First-principles data

- ordered Hf<sub>0.5</sub>Zr<sub>0.5</sub>O<sub>2</sub> [Pc, #7], Sc<sub>Hf</sub>-H<sub>i</sub>, polar orthorhombic phase, Hf and Zr in alternate (001) planes, charge +1, spin 1/2, about C1 symmetry, nucleus: Hf with 7 O at 2.02 to 2.26 Å, 2.26 Å from the atom with the most spin: HSE06 ∫(ρ↑ − ρ↓) dV over the atom's Voronoi cell -0.012 electrons, spin-up minus spin-down p occupation in the atom's PAW sphere -0.001 electrons, d contribution to the site's PAW-sphere spin magnetisation -0.011 electrons